Simulation summary

2H-WSe$_2$, P substituting for Se paired with N substituting for Se (P$_{\mathrm{Se}}$–N$_{\mathrm{Se}}$), 2H polytype, at the measured lattice, charge 0, C1 symmetry, atom: the defect's P, with 3 W as neighbours / r²SCAN / highest single-atom vibrational wavenumber with all other atoms frozen: 347 cm⁻¹ / Einstein wavenumber along the intermediate principal axis (all other atoms fixed): 332 cm⁻¹ / single-atom vibrational frequency in the softest direction with all other atoms frozen: 329 cm⁻¹
Si(111) with a monolayer of H (one on each outermost Si atom), etch step (*Si)SiI3 + I2(g) → *SiI + SiI4(g) (I2 breaking the last Si-Si back bond; once the site has reacted with 2 HI), simulation box with 1.15 nm² in-plane area / RPBE//r2SCAN+rVV10 (remark: not checked against measurements) / E$_{ads}$ = E(surface + reactant) − E(surface) − E(reactant): 0.04 eV
Co (Fm$\bar{3}$m), (7 -1 1) surface, vicinal to (100), no surface reconstruction / LDA on rescaled PBEsol geometries (remark: not checked against measurements) / surface energy per unit area: 3.33 J m-2
initially unpassivated ZrN(100) with chlorine adsorbed to an areal density of 19.1 atoms/nm², periodic surface cell, 0.84 nm² in area / r2SCAN+rVV10 (remark: a rebuilt layer, which a real surface needn't reach; from a provisional projection; its electronic state is in doubt; the slab may be too thin) / ⟨ICOHP⟩ of intact Zr–N back bonds, before modification, surface Zr sites taking up 1 added Cl: -3.29 eV / mean ICOHP of the intact Zr–N back bonds after modification, for surface Zr bonded to 1 added Cl: -3.53 eV
IrSi (Pnma), migration of the S interstitial, kick-out path (S onto the Si site, Si ejected), top saddle of the three-dimensional diffusion network, S bonded to 2 Si and 3 Ir / r²SCAN (remark: rough, from a coarse k-mesh) / V$_{rel}$: 19.6 Å3
dissociative electron attachment to gas-phase TeCl(NiPr$_2$) forming NiPr$_2$⁻ and TeCl / PBE0-D3(BJ)//ωB97X-D3(BJ) (remark: not checked against measurements) / thermochemical threshold E$_{th}$(0 K): 1.32 eV
bare ($\bar{1}$11) surface of monoclinic HfO$_2$, surface Hf atom (bonded to 6 O, and to N of the adsorbate; 0.8 Å below the adsorbate-free surface's top heavy atom; one of 2 alike) beside intact adsorbed Zr(NMe2)4, surface concentration Γ = 0.76 nm⁻² / PBEsol ΔSCF on r2SCAN+rVV10 geometries (remark: its lab check passed, but had no case like this; its calibration, in a metal, may not carry over; less sure for a transition metal in a compound) / Hf 4f7/2 core-level binding energy (CLBE, from the surface's pre-adsorption vacuum level, aligned to one measured peak): 21.02 eV
non-crystalline In–Ga–Zn oxide with [In]:[Ga]:[Zn] = 4:1:1, O atom (neighbours Ga at 1.88 Å (which has 4 O), Ga at 1.96 Å (4 O), Zn at 2.15 Å (3 O), In at 2.16 Å (5 O); 2.33 Å from the defect) at an O vacancy (charge 0; the missing O was bonded to 2 In, 1 Ga and 1 Zn; nearest metals Zn at 1.7 Å, Ga at 2.0 Å, In at 2.4 Å, In at 2.6 Å and Ga at 3.2 Å) / HSE06 on r2SCAN geometries (remark: such values missed their lab check; a learned potential made the glass) / C_Q(¹⁷O): 2.76 MHz / electric-field-gradient (EFG) asymmetry η: 0.34
H-transfer step from adsorbed CH$_3$NCH$_2$ to the Ni(111) surface, CH$_3$NCH$_2$* → CH$_3$NCH* + H* / harmonic transition-state theory on RPBE//rev-vdW-DF2 / log10 of the forward rate constant in s⁻¹ at 200 °C: 10.9 / log10 of the forward rate constant in s⁻¹ at 300 °C: 11.3 / log10 of the forward rate constant in s⁻¹ at 400 °C: 11.6 / log10 of the reverse reaction rate per site in s⁻¹ at unit coverages and 300 °C: 7.0 / log10 of the reactive sticking probability at 300 °C: -4.5
clean (100) surface of TiN, surface Ti atom (bonded to 5 N, and to Cl of the adsorbate; 0.1 Å below the adsorbate-free surface's top heavy atom; one of 3 alike) beside intact adsorbed SiMeCl3, surface concentration Γ = 0.86 nm⁻² / r2SCAN+rVV10 (remark: at best metastable, as a reacted form is lower) / shortest Ti–N bond: 2.01 Å / longest Ti-N bond distance: 2.27 Å / Ti–Cl(ads) bond length: 2.52 Å
bixbyite In2O3 (Ia-3), Al on In's site next to Mg on In's site, charge 0, spin 1/2, on the In site with 6 O at a mean 2.18 Å and the In site with 6 O at a mean 2.19 Å, about C1 symmetry, nucleus: O with 1 Al at 1.93 Å, 2 In at 2.25 to 2.26 Å and 1 Mg at 2.28 Å, 2.54 Å from the atom with the most spin / HSE (remark: a lower, rearranged state exists) / oxygen-17 hyperfine interaction tensor eigenvalue closest to zero: 0.38 MHz / oxygen-17 hyperfine interaction tensor eigenvalue with the middle absolute value: 0.68 MHz / ¹⁷O principal hyperfine coupling constant (largest in magnitude): -70.7 MHz / core contribution to the ¹⁷O Fermi contact term: 20.4 MHz
Ru$_2$Al$_3$ (I4/mmm), vanadium substituting for Ru / r²SCAN / V Bader charge: 0.56 e / magnetic moment on the V atom: 1.20 μB / V$_{rel}$: 3.7 Å3 / shortest V-Ru interatomic distance: 2.41 Å / shortest V-Al interatomic distance: 2.65 Å
interstitial hydrogen close to the interface of a HfO$_2$/SiO$_2$ bilayer on (001)-oriented Si$_{0.75}$Ge$_{0.25}$ biaxially strained to the Si lattice constant, 3.7 Å into the Si0.75Ge0.25 from interface 1, the upper (001) face of Si0.75Ge0.25 against SiO2, bonded to 2 Si at charge +1, bonded to 1 Si at charge -1 / r²SCAN (remark: one site in one model; the same calculation in HSE06 missed its lab check) / disproportionation energy U_eff for 2 D^q → D^(q+1) + D^(q−1), q = 0: 0.17 eV
4H-SiC, C vacancy paired with Mg substituting for Si (V$_{\mathrm{C}}$–Mg$_{\mathrm{Si}}$), 4H polytype, charge -1, Cs symmetry, atom: the defect's Mg, with 3 C as neighbours / r²SCAN / largest principal self-force constant with all other atoms frozen: 13.6 eV/Å² / on-site IFC (intermediate axis, other atoms fixed): 11.7 eV/Å² / on-site force constant along the softest direction (all other atoms fixed): 6.40 eV/Å²
one monolayer of SnGeSe$_2$ in the SnS structure type, oriented with Ge,Se above and Sn,Se below, energy-minimized from a polar starting model / LDA (remark: not checked against measurements) / effective charge per metal atom averaged over the polar displacement: 5.4 e
bare W(110), band of the Ru-C stretch of C bonded to O, Ru and two W (mixed with the symmetric W-C stretch of C bonded to O, Ru and two W; the higher in wavenumber of 2 such; one mode per cell) at the reacting site after the step Ru(dmbd)(CO)3 → Ru(dmbd)(CO)2* + CO* (dmbd = 2,3-dimethylbutadiene), 1.1 nm² cell / r2SCAN+rVV10 (remark: not checked against measurements; the product may have lower forms) / IR band intensity per simulation cell (electric field along the surface normal): 0.3 km/mol
WF$_6$/Re(0001), clean surface, molecular adsorption, coverage 0.95 nm⁻² / r2SCAN+rVV10 (remark: partly dissociated, with a bond stretched by over 18%; at best metastable, as a reacted form is lower in r2SCAN+rVV10) / shortest bond from adsorbate W to surface Re: 2.56 Å / shortest bond from adsorbate F to surface Re: 2.09 Å / largest W-F bond length change, adsorbed minus free molecule: 0.373 Å
ZnInGaO$_4$ (R3m), Na substituting for In (Na$_{\mathrm{In}}$), ordered structural model, uncharged defects at 1 × 10²⁶ m⁻³, orientation-averaged / HSE06 (partly with r2SCAN force constants) + T-matrix and Boltzmann transport (remark: the same calculation in r2SCAN missed its lab check; the real, disordered material conducts heat much less well; probably a little high, from the phonon mesh) / decrease in the lattice contribution to the thermal conductivity at room temperature: 32 % / additional thermal resistivity at room temperature: 19 m K/kW
MoP (P$\bar{6}$m2), vacancy-assisted Hf migration, substitutional on the Mo site, paired with V_Mo / optB86b-vdW on r2SCAN geometries (remark: not checked against measurements; a structure wasn't relaxed in its final electronic state; a saddle isn't fully relaxed; activation energies built on it missed their lab check) / activation energy for migration within the (001) plane: 3.98 eV / upper-bound activation energy for migration in three dimensions: 5.43 eV / peak energy of the highest impurity–vacancy exchange step, measured from the most strongly bound impurity–vacancy pair: 3.15 eV
Mn occupying Al sites at the coincidence-lattice interface of Al$_3$Sc(111) against N-terminated TaN(0001) (WC structure), 1 solute per 0.87 nm², 1:4 surface unit cell match, twist angle 0°, TaN strain -1.6% and -1.6% / GGA-PBEsol (remark: the same calculation in r2SCAN missed its lab check; an idealized interface, with no sites tried inside the TaN; the conductor would break within itself first; the fracture surfaces are metastable) / Rice-Wang ΔW$_{sep}$ per solute, solute retained on the cleaved TaN surface (< 0 embrittling): -0.49 eV
AlF$_3$, recoiling Al atom, α-AlF$_3$, 6 F neighbours, 176-atom supercell at 0 K, PKA direction [0.3 0.7 -1 0.59], 9° from the closest bond direction, impact parameter 0.3 Å with the F atom 1.8 Å ahead, single trajectory at E$_{PKA}$ = 67.5 eV / r2SCAN molecular dynamics / time to peak potential energy: 70.2 fs / PKA displacement at the potential energy maximum: 3.24 Å / shortest Al-Al interatomic distance in the supercell during the trajectory: 2.42 Å / minimum Al–F distance reached in the cell: 1.01 Å / shortest F-F interatomic distance in the supercell during the trajectory: 1.37 Å
Si$_2$N$_2$O (amorphous, surface groups per nm²: 1.7 NH$_2$, 3.4 OH, 3.4 NH), etch step (*N)(*O)2SiF + H2O(g) → (*O)2SiF(OH) + *NH (H2O breaking the Si-N back bond), initial Si coordination: F 1.59, O 1.62, O 1.62, N 1.70 Å, 1.70 Å bond broken, cell area 1.18 nm² / transition-state theory on HSE06-D3(BJ)//r2SCAN+rVV10 (remark: r2SCAN+rVV10 missed its lab check on barriers; a lower path may exist; its edge-sharing tetrahedra may be unusually reactive; one patch of a glass that a learned potential made; one site of one small amorphous model; the path runs on past a lower adduct; the surface is metastable, as it has a lower form) / log10 reaction rate (s⁻¹ per free site, from gas, 1 Torr, 250 °C): -6.4 / log10 reaction rate (s⁻¹ per free site, from gas, 1 Torr, 600 °C): -3.0 / common logarithm of the rate coefficient in s⁻¹ for crossing the barrier from the adsorbed state at 25 °C: -14.4 / common logarithm of the rate coefficient in s⁻¹ for crossing the barrier from the adsorbed state at 250 °C: -2.8 / common logarithm of the rate coefficient in s⁻¹ for crossing the barrier from the adsorbed state at 600 °C: 3.3
the reaction HI* → H* + I* on Ru(0001) precovered with 2.9 PF3 per nm², 1.02 nm² cell / harmonic transition-state theory on optB88-vdW//rev-vdW-DF2 (remark: the same calculation in rev-vdW-DF2 missed its lab check on clean surfaces' barriers; any barrier to entering the layer is left out; the saddle is mainly another motion than the bond's breaking) / base-10 logarithm of the reaction probability per incident gas molecule at 300 °C, if not blocked by the layer: 0.0
homogeneous gas-phase protolytic reaction between Al(CH$_3$)$_3$ and HBr producing Al(CH$_3$)$_2$Br and CH$_4$ / PW6B95-D3(BJ)//ωB97X-D3(BJ) (remark: the same calculation in ωB97M-V missed its lab check on activation energies) / enthalpy of activation at 298 K (singlet pathway, from separated reactants): -8.0 kJ/mol
wet-etch step in which aqueous F⁻ breaks the Si-H bond on silicon (modeled as the cluster SiH(SiH$_3$)(OH)-H), microsolvated by 3 extra waters, 1 mol/L etchant, associative route / DLPNO-CCSD(T)/CBS//B3LYP-D4 plus ωB97M-V/SMD solvation (remark: this method missed its lab check; no saddle was found, so a constrained structure stands in for it) / ΔG$_{TS1}$ relative to the sum of the isolated reactants (Si–F bond making, T = 25 °C): 52.1 kJ/mol
TiSi$_2$ (Cmcm), interstitial Mn atom (Mn$_{\mathrm{i}}$) / RPBE on r2SCAN geometries (remark: not checked against measurements) / E$_{sol}$(Mn) vs. bulk Mn: 0.59 eV
TaAl$_3$ (I4/mmm), D0₂₂ type, tensile loading along [100] superimposed on 4 GPa hydrostatic pressure held fixed, remaining stresses relaxed, stress and strain referred to the pressurized reference state / r²SCAN (remark: not checked against measurements; in r2SCAN an instability sets in before the peak) / ideal strength in tension (first peak of the true stress vs. strain curve): 25.4 GPa / nominal tensile strain at the stress maximum: 14.6 %
substitutional N at the Si dangling-bond site (three C neighbours) near the interface between SiO$_2$ and 4H-SiC(11$\bar{2}$0), depth 0.8 Å in 4H-SiC, interface 2 / r²SCAN (remark: one site in one model; not checked against measurements) / passivation reaction energy (negative if exothermic) exchanging atoms with N2 molecules and Si (Fermi level at mid-gap of 4H-SiC): 2.32 eV
SiCl(CH$_2$)(CH$_3$)$_2$ + HF abstraction channel of the gas-phase F + SiCl(CH$_3$)$_3$ reaction / PW6B95-D3(BJ) on a saddle from the learned potential OrbMol-v2 (remark: not checked against measurements; DFT didn't confirm this saddle) / TS electronic energy relative to isolated reactants (doublet surface): -4.9 kJ/mol
the aqueous cleavage of the Si-O bond of Si(OH)2-O in the ring Si(OH)2O(SiH2O)4 (a cluster model of SiO2) by OH⁻ with N(CH3)4⁺, 3 further explicit waters, etchant at 1 mol/L, its parts already together, associative path / ωB97M-V/SMD//B3LYP-D4 (remark: this method missed its lab check; the change with temperature is unreliable) / free energy of activation ΔG$_{act}$ (80 °C, max. rise from reactants or any prior minimum): 66.6 kJ/mol / log₁₀(k$_{TST}$/s⁻¹) per bond (80 °C, [preassociated etchant] = 1 M): 3.0
alpha-quartz SiO$_2$, F substituting for O paired with C substituting for Si (F$_{\mathrm{O}}$–C$_{\mathrm{Si}}$), μ$_{tot}$(q = +1) = 0 μB, μ$_{tot}$(q = 0) = 1 μB, q = 0 in a metastable atomic configuration / r²SCAN (remark: this method missed its lab check) / (+/0) CTL above the VBM: 4.24 eV / (+/0) CTL below the CBM: 2.37 eV
hydroxylated α-Al2O3(0001), with 15.3 bridging OH per nm², Al atom (in C2H6AlO; bonded to O and C, and to 2 O of the surface) of the adsorbed product of the step O-AlMe2* + H2O2 → O-AlMe(OMe)* + H2O (earlier: AlMe3 monomer binds at O-H and loses Me as CH4), coverage 0.73 per nm² / HSE06 ΔSCF on r2SCAN+rVV10 geometries (remark: not checked against measurements; the product may have lower forms) / Al 2p3/2 core-level shift vs. Al bonded to 3 C in gas-phase Al(CH3)3: -1.87 eV